First-principles data

Task: estimate the r2SCAN+rVV10 result for MgBi2 (space group Cmcm, No. 63).
Answer: monolayer WF 4.17 eV, vertical distance between the top and bottom atoms of a layer 6.54 Å, bulk interlayer spacing 8.78 Å and shortest interatomic distance between layers 3.58 Å